intermetallic IrAuIn2 (Fm-3m)
functional: PET-MAD-S 1.6 (machine-learned potential)
lowest optical phonon at the zone centre (negative if imaginary): 61.47 cm⁻¹

WAlO4 (tungsten aluminum oxide) (Cmmm)
functional: DFT (r2SCAN)
longest distance from Al to its first shell of neighbours: 1.895 Å

Zr3MnO (zirconium manganese oxide) (Pm-3m), under uniaxial strain of -3% in the [110] direction, other dimensions fixed
functional: DFT (r2SCAN)
lowest optical phonon at the zone centre (negative if imaginary): 144.4 cm⁻¹

Br2IK (R-3m)
functional: SevenNet-l3i5 (machine-learned potential)
lowest optical phonon at the zone centre (negative if imaginary): 45.71 cm⁻¹

PbSn4Te5 (R-3m)
functional: PET-OMat-S (machine-learned potential)
remark: without LO-TO splitting
highest zone-center phonon frequency: 137 cm-1

WV2S6 (tungsten vanadium sulfide) (R-3)
functional: r2SCAN+rVV10
bulk modulus: 49 GPa

intermetallic TaPd6Sn (P4/mmm)
functional: WC
density of states within about 0.2 eV of the Fermi level: 0.474 states/eV per atom

Ca5MgSe6 (calcium magnesium selenide) (Cm)
functional: DFT (r2SCAN)
highest zone-centre vibration of the computed cell: 258.1 cm⁻¹
energy of mixing from MgSe and CaSe in the F-43m structure: 13.52 meV/atom

BaNb2O6 (C2/m)
functional: DFT (r2SCAN)
mean electronic relative permittivity: 3.891
long-wavelength refractive index (mean over directions): 1.973

intermetallic AuCu2Zn (P4/mmm)
functional: r2SCAN+SOC
density of states within about 0.2 eV of the Fermi level: 0.288 states/eV per atom

GaAlNAs (Cc)
functional: DFT (r2SCAN)
remark: doubtful
hole mass (harmonic mean over directions): 1.174 m_e

Pb3SnSe4 (lead tin selenide) (R-3m), (0001) biaxial strain, ε = -1%
functional: GW (G₀W₀@r2SCAN)
calculated smallest direct gap: 0.381 eV

AcCs2LaSSe3 (Pm)
functional: hybrid DFT (HSE06)
mean distance from S to its 3 nearest neighbours: 2.969 Å
mean distance from Se to its 3 nearest neighbours: 3.090 Å

Cd2SeSn4Te5 (P3m1), at the lattice parameters of Sn4Ge2SeTe5
functional: DFT (PBEsol)
remark: without LO-TO splitting
highest zone-center phonon frequency: 138 cm-1

MgCdZn2Se4 (magnesium cadmium zinc selenide) (P-42m)
functional: PET-MAD-S 1.6+D3(BJ) (machine-learned potential)
remark: without LO-TO splitting
highest zone-center phonon frequency: 309 cm-1

intermetallic NbW3 (P4/mmm)
functional: hybrid DFT (HSE06)
lowest optical phonon at the zone centre (negative if imaginary): 132.4 cm⁻¹

CsGaTe2 (cesium gallium telluride) (C2)
functional: SOGGA
formation energy: -0.6 eV/atom

SrRu2O6 (P-31m), +1.6% biaxial strain in the (10-10) plane, other dimensions held
functional: GAM
lowest optical phonon at the zone centre (negative if imaginary): 104.2 cm⁻¹

intermetallic Ti4Cr (I4/m), at the lattice parameters of V4Cr
functional: DFT (r2SCAN)
density of states within about 0.2 eV of the Fermi level: 1.122 states/eV per atom

CaCl2N2 (C2/m), (001) biaxial strain, ε = +1.6%
functional: rVV10
lowest optical phonon at the zone centre (negative if imaginary): 38.11 cm⁻¹

NiNb (P21/m), on the lattice of NiHf
functional: BEEF-vdW
remark: without LO-TO splitting
highest zone-center phonon frequency: 220 cm-1

intermetallic Ti3Sn (Pm-3n)
functional: rev-vdW-DF2
remark: doubtful: the average over energy may be far from the value at the Fermi level itself, and can even change the other way
density of states within about 0.2 eV of the Fermi level: 1.692 states/eV per atom

BrF3 (Cmc21)
functional: HSE06+BSE
binding energy of the lowest direct exciton: 2.450 eV
energy of the lowest bright exciton: 3.142 eV

L12 Rh3Ta, under uniaxial strain of +2.4% in the [001] direction, other dimensions fixed
functional: r2SCAN+rVV10
calculated band gap: 0.0 eV